Computed values

r2SCAN run on GaN (gallium nitride), In atom occupying a Ga lattice site next to a B atom occupying a Ga lattice site (In_Ga–B_Ga), charge +1, C1 symmetry, local vibrational mode: the 2nd highest of 9 finished: share of the mode's kinetic energy (on the defect's B) = 0.59, share of the mode's kinetic energy (on an N 1.52 Å from the defect's B) = 0.20, share of the mode's kinetic energy (on an N 1.51 Å from the defect's B) = 0.11, share of the mode's kinetic energy (on an N 1.55 Å from the defect's B) = 0.05, angle of the motion from the c axis (for the defect's B) = 89 degrees